{"formula": "Nb2Ru7Al5", "sg": "P2/m, No. 10", "case": "Vac_Ru (q = 0) (site 1 of 4), 28 atoms per supercell", "xc": "DFT (PBEsol)", "remark": "doubtful: the average over energy may be far from the value at the Fermi level itself, and can even change the other way", "density of states within about 0.4 eV of the Fermi level [states/eV per atom]": 0.460}
{"formula": "ScRh3B4", "sg": "P6_3/m, No. 176", "xc": "hybrid DFT (HSE06)", "density of states within about 0.4 eV of the Fermi level [states/eV per atom]": 0.129}
{"formula": "Zr10FeSb5", "sg": "C2, No. 5", "case": "Ti_Zr (6-fold site), 1 out of 20", "xc": "DFT (PBEsol)", "density of states within about 0.4 eV of the Fermi level [states/eV per atom]": 0.857, "spin polarisation near the Fermi level [%]": 0.00, "net spin moment of the cell [μB]": 3.022, "largest spin moment on one atom [μB]": 1.617}
{"formula": "Mo4Al3", "sg": "I4/mmm, No. 139", "case": "W_Mo (next to 6 Al and 8 Mo), 1 out of 20", "xc": "DFT (LDA)", "density of states within about 0.4 eV of the Fermi level [states/eV per atom]": 0.547}
{"formula": "Nb3WSeTe7", "sg": "Cm, No. 8", "xc": "r2SCAN+rVV10", "density of states within about 0.4 eV of the Fermi level [states/eV per atom]": 0.590}
{"formula": "MgAgSn", "sg": "I4/mmm, No. 139", "xc": "HISS", "density of states within about 0.4 eV of the Fermi level [states/eV per atom]": 0.310}
{"formula": "MgZrNi2", "sg": "P4/mmm, No. 123", "xc": "DFT (PBEsol)", "density of states within about 0.4 eV of the Fermi level [states/eV per atom]": 0.741}
{"formula": "TaNb3Ru4", "sg": "I4/mmm", "xc": "DFT (r2SCAN)", "density of states within about 0.4 eV of the Fermi level [states/eV per atom]": 1.035}
{"formula": "Fe3CoP4", "sg": "Pm, No. 6", "case": "Vac_P (q = 0) (site 3 of 4), 32 atoms per supercell", "xc": "DFT (r2SCAN)", "density of states within about 0.4 eV of the Fermi level [states/eV per atom]": 0.423, "spin polarisation near the Fermi level [%]": -36.66, "net spin moment of the cell [μB]": 8.087, "largest spin moment on one atom [μB]": 1.892}
{"formula": "zeta-FeZn13", "xc": "DFT (LDA)", "density of states within about 0.4 eV of the Fermi level [states/eV per atom]": 0.286}
{"formula": "Ga6AlSn", "sg": "P4/mmm", "case": "neutral Ga vacancy (next to 4 Al and 8 Ga), 32-atom cell", "xc": "DFT (LDA)", "remark": "doubtful", "density of states within about 0.4 eV of the Fermi level [states/eV per atom]": 0.480}
{"formula": "TiCu9In2", "sg": "R-3m, No. 166", "case": "Pb_In, 1 out of 8", "xc": "r2SCAN+rVV10", "density of states within about 0.4 eV of the Fermi level [states/eV per atom]": 0.485}
{"formula": "Hf2ZrRhAu2Al3", "sg": "Amm2, No. 38", "case": "H_i (q = 0), 36 atoms per supercell", "xc": "hybrid DFT (HSE06)", "density of states within about 0.4 eV of the Fermi level [states/eV per atom]": 0.352}
{"formula": "In5Ga2As2Sb5", "sg": "R3m, No. 160", "case": "Vac_Sb (q = 0) (site 2 of 5), 42 atoms per supercell", "xc": "DFT (PBEsol)", "remark": "doubtful: it relaxed to a cell whose proportions differ from the given one's by over 8%", "density of states within about 0.4 eV of the Fermi level [states/eV per atom]": 0.226}
{"formula": "Pt2Te", "sg": "P6_3/mmc, No. 194", "case": "P_Te, 1 out of 8", "xc": "DFT (r2SCAN)", "density of states within about 0.4 eV of the Fermi level [states/eV per atom]": 0.404}
{"formula": "TiTa3NbC5", "sg": "Cm, No. 8", "case": "Vac_C (q = 0) (next to 1 Nb and 5 Ta), 30 atoms per supercell", "xc": "optB88-vdW", "density of states within about 0.4 eV of the Fermi level [states/eV per atom]": 0.313}